Q: What does HSE06-D3(BJ)//r²SCAN+rVV10 give for the reaction Ru(chd)(CO)3 → Ru(chd)(CO)2* + CO (Ru(chd)(CO)3 = tricarbonyl(1,3-cyclohexadiene)ruthenium) at a full inhibitor layer of butylphosphonic acid (bound by BuPO3H2 + OH* → PC4H10O3* + H2O; 3.4 per nm²) on amorphous SiO2 with 4.1 OH per nm² (1.45 nm² cell) (remark: not checked against measurements; from a constrained structure, not a true saddle; one patch of a glass that a learned potential made; the slab has a lower form)?
A: The E_TS relative to the separated reactants is 3.72 eV, the surface reaction barrier starting from the adsorbed state is 4.48 eV and the shift of the transition-state energy by the inhibitor, inhibited less uninhibited surface, each at its best site is 2.93 eV.

Q: What does rev-vdW-DF2//r²SCAN+rVV10 give for the reaction O-H* + Mo(PhEt)2 → O-Mo(PhEt)(PhEt·H)* (Mo(PhEt)2 = bis(ethylbenzene)molybdenum) at a full inhibitor layer of aniline (bound by aniline + OH* → C6H6N* + H2O; 4.5 per nm²), less one molecule per cell, on amorphous Al2O3 with 7.2 OH per nm² (1.11 nm² cell) (remark: not checked against measurements; from a constrained structure, not a true saddle; one patch of a glass that a learned potential made; the slab has a lower form)?
A: The E_TS relative to the separated reactants is 6.25 eV, the surface reaction barrier starting from the adsorbed state is 7.03 eV and the shift of the transition-state energy by the inhibitor, inhibited less uninhibited surface, each at its best site is 5.79 eV.

Task: estimate the rev-vdW-DF2//r²SCAN+rVV10 result for the reaction Mo(CO)6 → Mo(CO)5* + CO* at a full inhibitor layer of butanethiol (bound by BuSH → C4H9S* + ½ H2; 5.9 per nm²), less one molecule per cell, on bare Mo(110) (1.54 nm² cell) (remark: not checked against measurements; a higher saddle may lie on the way; from a constrained structure, not a true saddle; the inhibitors move aside, over an unknown barrier).
Answer: E_TS relative to the separated reactants -1.09 eV and shift of the transition-state energy by the inhibitor, inhibited less uninhibited surface, each at its best site 3.53 eV

Task: estimate the optB88-vdW//r²SCAN+rVV10 result for the reaction Ru(cymene)(chd) → Ru(cymene)* + chd (with one of the surface's OH pulled off it and onto the Ru in the product's settled form; Ru(cymene)(chd) = (1,3-cyclohexadiene)(p-cymene)ruthenium) on Cu₂O(100) with 5.6 bridging OH per 100 Å² (model for the native oxide on copper) (supercell area of 1.43 nm²) (remark: r2SCAN+rVV10 missed its lab check on barriers; a higher saddle may lie on the way; a lower path may exist; the saddle may be that of another motion).
Answer: E_TS relative to the separated reactants 0.99 eV

Q: What does rev-vdW-DF2//r²SCAN+rVV10 give for the reaction Ru(EtCp)2 → C14H17Ru* + H* (by C-H scission; Ru(EtCp)2 = bis(ethylcyclopentadienyl)ruthenium) at a full inhibitor layer of ethanol (bound by EtOH → C2H5O* + ½ H2; 6.7 per nm²) on bare W(110) (1.48 nm² cell) (remark: not checked against measurements; an unconfirmed saddle)?
A: The E_TS relative to the separated reactants is 1.77 eV, the surface reaction barrier starting from the adsorbed state is 2.35 eV and the shift of the transition-state energy by the inhibitor, inhibited less uninhibited surface, each at its best site is 5.23 eV.

Q: What does r²SCAN+rVV10 give for the reaction Hf(MeCp)2Me(OMe) → C14H19HfO* + H* (by C-H scission; Hf(MeCp)2Me(OMe) = methoxo(methyl)bis(methylcyclopentadienyl)hafnium) at a full inhibitor layer of pyridine (bound by pyridine → pyridine*; 2.5 per nm²) on bare Ru(0001) (1.57 nm² cell) (remark: not checked against measurements; the inhibitors move aside, over an unknown barrier)?
A: The E_TS relative to the separated reactants is 0.39 eV, the surface reaction barrier starting from the adsorbed state is 1.30 eV, the shift of the transition-state energy by the inhibitor, inhibited less uninhibited surface, each at its best site is 2.71 eV and the adsorbed-product state energy with respect to the isolated reactants is -0.98 eV.

Q: What does HSE06-D3(BJ)//r²SCAN+rVV10 give for the reaction O-H* + Hf(NMe2)4 → O-Hf(NMe2)3* + HNMe2 (Hf(NMe2)4 = tetrakis(dimethylamido)hafnium) at a full inhibitor layer of (dimethylamino)trimethylsilane (bound by SiMe3(NMe2) + H* → SiC3H9* + C2H7N; 3.0 per nm²), less one molecule per cell, on hydroxylated m-ZrO₂(1̄11) with 4.5 bridging OH/nm² (supercell area of 1.33 nm²) (remark: not checked against measurements)?
A: The E_TS relative to the separated reactants is -0.57 eV, the surface reaction barrier starting from the adsorbed state is 0.45 eV, the shift of the transition-state energy by the inhibitor, inhibited less uninhibited surface, each at its best site is 2.13 eV, the adsorbed-product state energy with respect to the isolated reactants is -1.32 eV and the ΔE_rxn (separated reactants → separated products) is -1.47 eV.

Task: estimate the optB88-vdW//r²SCAN+rVV10 result for the reaction O-H* + HfCpCl3 → O-Hf(C5H5)Cl2* + HCl (HfCpCl3 = trichloro(cyclopentadienyl)hafnium) at a full inhibitor layer of bis(dimethylamino)dimethylsilane (bound by SiMe2(NMe2)2 + H* → SiC4H12N* + C2H7N; 1.7 per nm²), less one molecule per cell, on amorphous HfO2 with 6.7 OH per nm² (1.19 nm² cell) (remark: not checked against measurements; from a constrained structure, not a true saddle; one patch of a glass that a learned potential made).
Answer: E_TS relative to the separated reactants -0.91 eV, surface reaction barrier starting from the adsorbed state 0.39 eV and shift of the transition-state energy by the inhibitor, inhibited less uninhibited surface, each at its best site 0.28 eV

Q: What does r²SCAN on r²SCAN+rVV10 geometries give for the reaction Si-CH3 + HF → Si-F + CH4 of one molecule with one Si-CH3 bond in hydrogenated amorphous silicon carbide (SiC:H) with 42% H (modelled as Si40C44H60) (at one 1.86 Å bond picked as typical, with the attacked Si bonded to 4 C, and the leaving C to 3 H and 1 Si at angles of 107°, 113° and 114° to the bond) (remark: barely checked against measurements; the glass is a bond-switching model; other bonds change too; probably about 0.2 eV too low, to judge by coupled cluster on molecules)?
A: The transition-state energy relative to the gas-phase molecule and pristine glass is 1.77 eV and the energy barrier relative to the most stable pre-reaction complex at the bond is 1.72 eV.

Task: estimate the HSE06-D3(BJ)//r²SCAN+rVV10 result for the reaction [C2H3O2]* + Ru(EtCp)(NC4H4) → EtCp* + [C2H3O2]Ru(NC4H4) (Ru(EtCp)(NC4H4) = (ethylcyclopentadienyl)(pyrrolyl)ruthenium) at a full inhibitor layer of acetic acid (bound by AcOH + NH2* → C2H3O2* + NH3; 4.3 per nm²) on amorphous Si3N4 with 4.3 NH2 and 4.3 NH per nm² (1.16 nm² cell) (remark: not checked against measurements; from a constrained structure, not a true saddle; its edge-sharing tetrahedra may be unusually reactive; one patch of a glass that a learned potential made; the slab has a lower form).
Answer: E_TS relative to the separated reactants 4.88 eV and surface reaction barrier starting from the adsorbed state 5.79 eV

Task: estimate the r²SCAN+rVV10 result for the reaction Si-CH3 + HF → Si-F + CH4 of one molecule with one Si-CH3 bond in organosilicate glass (SiCOH) with two methyl groups to three Si (modelled as Si27C18O45H54) (at one 1.83 Å bond picked for a low transition state, with the attacked Si bonded to 3 O and 1 C, and the leaving C to 3 H and 1 Si at angles of 109°, 110° and 113° to the bond) (remark: barely checked against measurements; the glass is a bond-switching model; probably about 0.2 eV too low, to judge by coupled cluster on molecules).
Answer: transition-state energy relative to the gas-phase molecule and pristine glass 1.32 eV and energy barrier relative to the most stable pre-reaction complex at the bond 1.75 eV

Task: estimate the r²SCAN+rVV10 result for the reaction MoO2Cl2 → MoO2Cl* + Cl* at a full inhibitor layer of thiophene (bound by thiophene → C4H3S* + ½ H2; 3.9 per nm²) on clean TiN (100) facet (supercell area of 1.78 nm²) (remark: not checked against measurements; an unconfirmed saddle; its electronic state is in doubt; other bonds change too).
Answer: E_TS relative to the separated reactants -2.08 eV and shift of the transition-state energy by the inhibitor, inhibited less uninhibited surface, each at its best site 1.88 eV

Task: estimate the ωB97M-V//r²SCAN+rVV10 result for the reaction O-H* + Ru(tmm)(CO)3 → O-Ru(CO)3(tmm·H)* (Ru(tmm)(CO)3 = tricarbonyl(trimethylenemethane)ruthenium) at a full inhibitor layer of pyridine (bound by pyridine + H* → C5H6N*; 1.4 per nm²) on OH-terminated amorphous TiO₂ (4.1 OH nm⁻²) (supercell area of 1.46 nm²) (remark: not checked against measurements; a higher saddle may lie on the way; an unconfirmed saddle; one patch of a glass that a learned potential made; the reference layer relaxed to a lower form).
Answer: E_TS relative to the separated reactants 0.46 eV and surface reaction barrier starting from the adsorbed state 1.25 eV

Q: What does rev-vdW-DF2//r²SCAN+rVV10 give for the reaction [C6H5S]* + Hf(NMe2)4 → NMe2* + [C6H5S]Hf(NMe2)3 (Hf(NMe2)4 = tetrakis(dimethylamido)hafnium) at a full inhibitor layer of benzenethiol (bound by PhSH → C6H5S* + ½ H2; 5.4 per nm²) on bare copper(111) (supercell area of 1.48 nm²) (remark: not checked against measurements; a lower path may exist; an inhibitor lifts off the surface, over an unknown barrier; from a constrained structure, not a true saddle)?
A: The E_TS relative to the separated reactants is 10.15 eV and the surface reaction barrier starting from the adsorbed state is 10.75 eV.

Q: What does r²SCAN on r²SCAN+rVV10 geometries give for the reaction Si-H + HF → Si-F + H2 of one molecule with one Si-H bond in a-SiCN:H with 21 at.% H (modeled as Si₄₆N₃₂C₂₆H₂₈) (at one 1.49 Å bond picked as typical, with the attacked Si bonded to H at 1.49, N at 1.87, C at 1.88 and C at 1.98 Å, and the leaving H to 1 Si) (remark: barely checked against measurements; the glass is a bond-switching model; this glass's gap and easiest reactions may be those of defects; probably about 0.2 eV too low, to judge by coupled cluster on molecules)?
A: The transition-state energy relative to the gas-phase molecule and pristine glass is 1.23 eV and the energy barrier relative to the most stable pre-reaction complex at the bond is 1.59 eV.